DFT results

Task: estimate the r2SCAN meta-GGA result for ZrTiCSb (space group P-3m1).
Answer: shear modulus μ 50.2 GPa, E 135 GPa, ν 0.34, ρ 6.88 g cm⁻³, modulus of hydrostatic compression 141 GPa and universal elastic anisotropy (A<sub>U</sub>) 2.6

Task: estimate the r2SCAN meta-GGA result for Ta<sub>2</sub>RuPdSn<sub>2</sub> (space group I-42d).
Answer: shear modulus μ 70.7 GPa, E 186 GPa, ν 0.32, ρ 11.3 g cm⁻³, modulus of hydrostatic compression 171 GPa and universal elastic anisotropy (A<sub>U</sub>) 0.05

Q: What does r2SCAN+rVV10 give for ScPS<sub>4</sub> (space group P2<sub>1</sub>/c)?
A: The shear modulus μ is 15.1 GPa, the E is 38.1 GPa, the ν is 0.26, the ρ is 2.59 g cm⁻³, the modulus of hydrostatic compression is 22.7 GPa and the universal elastic anisotropy (A<sub>U</sub>) is 3.7.

Q: What does r2SCAN meta-GGA give for TaNb<sub>2</sub>Ru<sub>5</sub> (space group Pbam)?
A: The shear modulus μ is 112 GPa, the E is 293 GPa, the ν is 0.32, the ρ is 11.9 g cm⁻³, the modulus of hydrostatic compression is 264 GPa and the universal elastic anisotropy (A<sub>U</sub>) is 0.15.

Task: estimate the r2SCAN+U result for TaVO<sub>4</sub> (space group I4<sub>1</sub>md).
Answer: shear modulus μ 105 GPa, E 274 GPa, ν 0.30, ρ 7.38 g cm⁻³, modulus of hydrostatic compression 231 GPa and universal elastic anisotropy (A<sub>U</sub>) 1.4

Task: estimate the r2SCAN meta-GGA result for SrCu<sub>2</sub>Sn<sub>2</sub> (space group C2/m).
Answer: shear modulus μ 34.3 GPa, E 86.7 GPa, ν 0.27, ρ 6.72 g cm⁻³, modulus of hydrostatic compression 60.6 GPa and universal elastic anisotropy (A<sub>U</sub>) 0.77

Q: What does r2SCAN meta-GGA give for Pd<sub>2</sub>Cu<sub>4</sub>Au<sub>3</sub> (space group C2/m)?
A: The shear modulus μ is 35.2 GPa, the E is 98.5 GPa, the ν is 0.40, the ρ is 13.6 g cm⁻³, the modulus of hydrostatic compression is 164 GPa and the universal elastic anisotropy (A<sub>U</sub>) is 3.5.

Task: estimate the r2SCAN meta-GGA result for PdAg<sub>4</sub>Au<sub>4</sub> (space group I4/mmm).
Answer: shear modulus μ 30.0 GPa, E 83.5 GPa, ν 0.39, ρ 14.3 g cm⁻³, modulus of hydrostatic compression 132 GPa and universal elastic anisotropy (A<sub>U</sub>) 1.2

Task: estimate the r2SCAN+rVV10 result for C<sub>6</sub>H<sub>8</sub>Cl<sub>2</sub>O<sub>4</sub>Pb<sub>2</sub> (space group P2<sub>1</sub>/c).
Answer: shear modulus μ 13.5 GPa, E 35.8 GPa, ν 0.33, ρ 4.26 g cm⁻³, modulus of hydrostatic compression 31.2 GPa and universal elastic anisotropy (A<sub>U</sub>) 1.9

Task: estimate the r2SCAN meta-GGA result for CaRh<sub>6</sub>Sn<sub>3</sub>Si (space group P-6m2).
Answer: shear modulus μ 68.3 GPa, E 180 GPa, ν 0.32, ρ 9.18 g cm⁻³, modulus of hydrostatic compression 162 GPa and universal elastic anisotropy (A<sub>U</sub>) 0.32

Q: What does r2SCAN meta-GGA give for Nb<sub>5</sub>W (space group Cmmm)?
A: The shear modulus μ is 29.7 GPa, the E is 84.7 GPa, the ν is 0.43, the ρ is 10.2 g cm⁻³, the modulus of hydrostatic compression is 194 GPa and the universal elastic anisotropy (A<sub>U</sub>) is 2.5.

Q: What does r2SCAN+U give for Cr<sub>2</sub>Ti<sub>3</sub>Nb(PO<sub>4</sub>)<sub>6</sub> (space group P1)?
A: The shear modulus μ is 50.1 GPa, the E is 133 GPa, the ν is 0.33, the ρ is 3.30 g cm⁻³, the modulus of hydrostatic compression is 126 GPa and the universal elastic anisotropy (A<sub>U</sub>) is 0.22.

Task: estimate the r2SCAN meta-GGA result for La2GaSi2 (space group C2/m).
Answer: shear modulus μ 47.7 GPa, E 117 GPa, ν 0.23, ρ 5.51 g cm⁻³, modulus of hydrostatic compression 70.9 GPa and universal elastic anisotropy (A<sub>U</sub>) 0.54

Q: What does r2SCAN meta-GGA give for V6CoRh (space group Pm-3)?
A: The shear modulus μ is 115 GPa, the E is 294 GPa, the ν is 0.28, the ρ is 7.55 g cm⁻³, the modulus of hydrostatic compression is 222 GPa and the universal elastic anisotropy (A<sub>U</sub>) is 0.30.

Task: estimate the r2SCAN meta-GGA result for Sr2InGa (space group P21/m).
Answer: shear modulus μ 20.5 GPa, E 50.1 GPa, ν 0.22, ρ 4.48 g cm⁻³, modulus of hydrostatic compression 28.9 GPa and universal elastic anisotropy (A<sub>U</sub>) 0.89

Q: What does r2SCAN meta-GGA give for Sc<sub>4</sub>CuZnAl<sub>2</sub> (space group R-3m)?
A: The shear modulus μ is 50.8 GPa, the E is 127 GPa, the ν is 0.25, the ρ is 4.02 g cm⁻³, the modulus of hydrostatic compression is 84.3 GPa and the universal elastic anisotropy (A<sub>U</sub>) is 1.6.

Task: estimate the r2SCAN meta-GGA result for NiRuAs<sub>4</sub> (space group P2/m).
Answer: shear modulus μ 73.7 GPa, E 187 GPa, ν 0.27, ρ 7.64 g cm⁻³, modulus of hydrostatic compression 127 GPa and universal elastic anisotropy (A<sub>U</sub>) 2.8

Task: estimate the r2SCAN meta-GGA result for NbZn3Ga3 (space group R-3m).
Answer: shear modulus μ 65.6 GPa, E 163 GPa, ν 0.24, ρ 7.07 g cm⁻³, modulus of hydrostatic compression 105 GPa and universal elastic anisotropy (A<sub>U</sub>) 0.43

As measured, Sc2S3 (orthorhombic, Fddd) has a density of 2.91 g/cm³ (298 K).
Task: estimate the r2SCAN meta-GGA result for Sc<sub>2</sub>S<sub>3</sub> (space group R-3).
Answer: shear modulus μ 39.7 GPa, E 99.3 GPa, ν 0.25, ρ 2.84 g cm⁻³, modulus of hydrostatic compression 66.5 GPa and universal elastic anisotropy (A<sub>U</sub>) 0.04

Q: What does r2SCAN+rVV10 give for Ba<sub>6</sub>Te<sub>3</sub>SeS<sub>2</sub> (space group C2/m)?
A: The shear modulus μ is 21.6 GPa, the E is 54.4 GPa, the ν is 0.26, the ρ is 4.89 g cm⁻³, the modulus of hydrostatic compression is 37.6 GPa and the universal elastic anisotropy (A<sub>U</sub>) is 1.2.

Task: estimate the r2SCAN meta-GGA result for Ca2Ir3Si (space group R-3m).
Answer: shear modulus μ 65.7 GPa, E 173 GPa, ν 0.32, ρ 11 g cm⁻³, modulus of hydrostatic compression 160 GPa and universal elastic anisotropy (A<sub>U</sub>) 0.42

Task: estimate the r2SCAN meta-GGA result for Ca<sub>2</sub>MgPd<sub>3</sub>Sb<sub>4</sub> (space group P-4m2).
Answer: shear modulus μ 19.7 GPa, E 54.5 GPa, ν 0.38, ρ 6.52 g cm⁻³, modulus of hydrostatic compression 74.8 GPa and universal elastic anisotropy (A<sub>U</sub>) 0.47

Task: estimate the r2SCAN meta-GGA result for Y<sub>2</sub>ZrPd<sub>9</sub> (space group P4/mmm).
Answer: shear modulus μ 69.6 GPa, E 181 GPa, ν 0.30, ρ 10.1 g cm⁻³, modulus of hydrostatic compression 151 GPa and universal elastic anisotropy (A<sub>U</sub>) 0.20

Q: What does r2SCAN meta-GGA give for LaTiNbO6 (space group P-31c)?
A: The shear modulus μ is 55.7 GPa, the E is 149 GPa, the ν is 0.33, the ρ is 5.13 g cm⁻³, the modulus of hydrostatic compression is 141 GPa and the universal elastic anisotropy (A<sub>U</sub>) is 1.2.